Simulation summary

Calculations on a surface W atom (bonded to 10 W, and to N and C of the adsorbate; 0.1 Å above the adsorbate-free surface's top heavy atom) beside reacted SiH2(NEt2)2 (split into C8H21N2Si (on W) and H (on W)) on pristine tungsten (110) substrate (surface coverage 0.67 nm⁻²) with RPBE ΔSCF on r2SCAN+rVV10 geometries (remark: its lab check passed, but had no case like this; other products may be lower) yield a core-level W 4f7/2 binding energy (from the Fermi level, calibrated to one measured line) of 31.42 eV and a core-level W 4f7/2 binding-energy shift (relative to the substrate's own line) of 0.03 eV.